Simulation summary

We ran AFQMC on BaHOCl (space group P63mc) and found that its crystal binding energy relative to isolated atoms is 4.425 eV atom⁻¹.

When BaBeGeO₄ (space group Cm) is calculated with AFQMC, the crystal binding energy relative to isolated atoms is 5.603 eV atom⁻¹.

When BaO₂ (space group Cmcm) is calculated with AFQMC, the crystal binding energy relative to isolated atoms is 4.469 eV atom⁻¹.

We ran AFQMC on SrO₂ (space group Cmcm) and found that its crystal binding energy relative to isolated atoms is 4.437 eV atom⁻¹.